First-principles data

formula; space group; case; functional; distance between Sc and its closest neighboring atom at the core [angstrom]; Löwdin Q(Sc), core site [e]; lowest-energy site to core center distance [angstrom]; Voronoi excess volume of its most favourable core site before segregation [%]
Ta; Im-3m; Sc_Ta at a ⟨100⟩-type edge dislocation, dislocation with b = ⟨100⟩ lying along ⟨011⟩ in the (011) slip plane, defect–image distance 9.3 Å along the line; DFT-PBEsol; 2.69; 0.41; 1.5; 23.6